DFT results

Ag3Al5 (Cm), (010) surface, 7.3 Å film
functional: DFT (PBEsol)
electron work function: 4.2 eV